Computed values

crystal, system, method, remark, result
a Ge dangling bond (backed by three O) with added F near the interface of GeO2 on Ge(001), 3.6 Å into the amorphous GeO2 from interface 2, HISS, "one site in one model; a nearby site is lower; a lower state of another sort isn't counted; the site was built around H, so may be tight; a lower structure may be missing; not checked against measurements", binding energy (positive if bound) relative to a free F atom (charge 0 before and after) 5.35 eV; binding energy (positive if bound) relative to a free F atom (Fermi level at mid-gap of Ge) 5.35 eV
V_N–F complex near the Si(001)/Si₃N₄ interface, at a depth of 0.3 Å in amorphous Si₃N₄ from interface 1, HISS, one site in one model; the defect moves or rebonds away from this site; includes a wider rearrangement of the stack; its depth differs with its charge; not checked against measurements, binding energy (positive if bound) relative to a free F atom (Fermi level at the CBM of Si) 6.15 eV